Calculations on ZnCN₃H₆I₃ (space group P1, No. 1) with r2SCAN+rVV10 shifted to the HSE06 gap yield a refractive index at long wavelengths of 1.87, an electronic permittivity of 3.50, a refractive index at 589 nm of 1.92, a birefringence at long wavelengths of 0.094, a birefringence at 589 nm of 0.099 and a Abbe number of 23.

With hybrid DFT (HSE06), we obtain for Cl₅FNbRb₂ (space group I4mm, No. 107) a computed least direct gap of 2.08 eV.

Calculations on gadolinium palladium silicide (GdPd₂Si₂) (space group I4/mmm, No. 139) with DFT (r2SCAN) yield a states at the Fermi level of 0.43 per eV per atom.

Calculations on Sc₄Ag₃Al intermetallic (space group R3̄m, No. 166) with DFT (r2SCAN) yield a plasma frequency of 4.11 eV, a rms Fermi velocity of 4.28 ×10⁵ m/s, a resistivity times mean free path of 13.0 ×10⁻¹⁶ Ω m², a lowest plasma frequency of 3.67 eV, a highest plasma frequency of 4.31 eV and a resistivity times mean free path along best axis of 11.9 ×10⁻¹⁶ Ω m².

Calculations on palladium copper silicide (PdCuSi) (space group P4/nmm, No. 129) with DFT (r2SCAN) yield a field gradient Vzz (Pd) of -2.71 ×10²¹ V/m², a field gradient's asymmetry (Pd) of 0.00, a quadrupole coupling size (Pd) of 43.3 MHz, a highest NQR line (Pd) of 13.0 MHz, a field gradient Vzz (Cu) of 1.23 ×10²¹ V/m² and a field gradient's asymmetry (Cu) of 0.00.

Calculations on Ba2PtAuIn4 (space group Amm2) with DFT (r2SCAN) yield a mean Bader basin volume (Ba) of 28.8 Å³, a mean Bader basin volume (Pt) of 28.2 Å³, a mean Bader basin volume (Au) of 28.4 Å³ and a mean Bader basin volume (In) of 27.4 Å³.

Calculations on Sr3Y2PuN6 (space group C2/m) with DFT (r2SCAN) yield an effective density of valence states at 300 K of 2.9e+19 per cm³, a distance to the next valence band of its spin of 0.71 eV and a distance to the valence top of the other spin of 0.95 eV.

Calculations on Hf₃PtAu₂Zn₃ intermetallic (space group P6̄2m, No. 189) with DFT (r2SCAN) yield a unscreened plasma energy of free electrons of 3.45 eV, a least unscreened plasma energy over polarisations of 1.87 eV, a lowest plasmon of 14.18 eV, a sunlight absorbed by an opaque piece of 45 %, a daylight through a 10 nm film of 19 % and a width of hyperbolic range of 0.00 eV.